First-principles data

MnAu8Sc7S16 in C2/m by r2SCAN, harmonic → lowest Γ-point optical phonon frequency (r2SCAN, negative if imaginary) 19 cm-1, r2SCAN wavenumber of the highest optical mode at Γ excluding the non-analytical term 427 cm-1, ω_min at cell-doubling q-points (r2SCAN, negative if imaginary) 12 cm-1, r2SCAN imaginary soft-mode frequency (most negative value, 0 if none) 0 cm-1, max. phonon freq. (r2SCAN) 427 cm-1, mode-averaged phonon frequency ω_avg from the r2SCAN meta-GGA 200 cm-1
MgNi3Si2 in C2/m by DFT-r2SCAN → particle elongation (Gibbs–Wulff construction) 1.02, flatness of the Wulff construction 1.03, percentage area of the main crystallographic form in the equilibrium habit 35.6 %, average surface energy of the equilibrium crystal shape 1.54 J m-2, 5 nm particle formation energy -0.282 eV/atom, sphericity (Wulff construction) 0.93
Bi7Cu16CrO32 in C2 by r2SCAN+U → maximum local magnetic moment 2.39 Bohr magnetons, magnetization 0.00 T, energetic preference for ferromagnetism over the lowest-lying alternative ordering -12 meV per magnetic atom
ScReAl in Imma, (001) facet by DFT-r2SCAN → γ_surf 2.0 J m-2
LiCa2CuN2 in P42/mnm by DFT-r2SCAN → separation between the STH level and the top of the valence band 0.46 eV, hole self-trapping energy 0.101 eV
MgGeTeO6 in P4_2nm by r2SCAN+rVV10 → compression modulus 203 GPa
MgTi3N in Pm-3m, neutral N vacancy by DFT-r2SCAN → change in net magnetic moment per vacancy 3.34 Bohr magnetons
Li4Pr3Ge4 in Immm by DFT-r2SCAN → E_f -0.7 eV/atom
SrCa2Ti2O7 in Cmc2_1 by DFT-HSE06 → calculated electronic band gap 3.7 eV
TaON in C2/m by DFT-r2SCAN (remark: no self-trapped carrier was found) → energy gain on self-trapping of an excess electron 0.00 eV, energy gain from electron self-localization on a metal or metalloid atom 0.00 eV
α-silver antimony disulfide in C2/c by DFT-r2SCAN → net spin moment 0.0 μ_B/atom
half-Heusler ScPtSb by r2SCAN+rVV10 → E_f -1.3 eV/atom
HfTaRe2 in Fm-3m by DFT-r2SCAN → V/N 17 Å³/atom
NaTlNiF6 in P-31c by DFT-HSE06 → V/N 14 Å³/atom
Hf2SnSb3 in P-4m2 by r2SCAN+rVV10 → compression modulus 97 GPa
PaVO5 in C2/c by DFT-r2SCAN → E_f -3.2 eV/atom
NbSeS in Pnnm by r2SCAN+rVV10 → mass per unit volume 5.38 g/cm3, energy relative to competing phases 8 meV per atom, energy of cohesion 5.30 eV/atom, electronic DOS g(EF) 0.42 per eV per atom
FeRh5Al6 in Immm, (001) surface by RPBE → DFT (RPBE) adsorption energy for H* -0.27 eV, DFT (RPBE) adsorption energy for S* -1.281 eV, ΔE_H* − ΔE_S* (RPBE) 1.01 eV
Cs4CdAs14 in P21/c by r2SCAN+rVV10 → E_f -0.4 eV/atom
NbVO5 in P4/nmm by DFT-r2SCAN → net spin moment 0.0 μ_B/atom
SiSeS in P2_1/c by r2SCAN+D4 → energy per unit area required to peel a layer from the bulk 13.1 meV/Å^2, exfoliation energy without dispersion correction 3.45 meV/Å^2
TlMgCl3 in Pnma, (111) surface by r2SCAN+rVV10 → γ_surf 0.4 J m-2
Ca2Ir in I4/mcm, neutral Ir vacancy, μ_Ir at the Ir-rich limit by DFT-r2SCAN → formation energy E_f 0.9 eV
Tl4TeSe5 in I4/m by DFT-HSE06 → calculated electronic band gap 0.0 eV
hexagonal ErInO3 by DFT-r2SCAN → mass per unit volume 8.01 g/cm3, energy relative to competing phases 15 meV per atom
SmMgPt in P-62m by DFT-r2SCAN → G 24 GPa, Young modulus 66 GPa
Y15Ag16SbSe32 in P1 by DFT-HSE06 → V/N 25 Å³/atom
Pt2HfSi in Cmcm by DFT-r2SCAN → net spin moment 0.0 μ_B/atom
CaSi4O9 in P-6c2 by DFT-r2SCAN → V/N 12 Å³/atom
Sn5S6 in C2/m by r2SCAN+rVV10 → mass per unit volume 4.88 g/cm3, energy relative to competing phases 91 meV per atom, energy of cohesion 3.68 eV/atom, electronic DOS g(EF) 0.31 per eV per atom
gallium sesquitelluride in Cc, neutral Ga vacancy by DFT-r2SCAN → change in net magnetic moment per vacancy 0.64 Bohr magnetons
D019 MoRh3, (0001) facet by DFT-r2SCAN → r2SCAN-calculated energy of nondissociative adsorption of H2O -0.76 eV